A surface Al atom (bonded to 6 O; 1.5 Å below the surface's top heavy atom; one of 5 alike) of hydroxylated α-Al2O3(1-102), with 4.1 terminal OH and 4.1 bridging OH per nm² was studied in PBEsol ΔSCF on r2SCAN+rVV10 geometries, where its core-level Al 2p3/2 binding-energy shift (relative to the substrate's own line) equals 0.22 eV.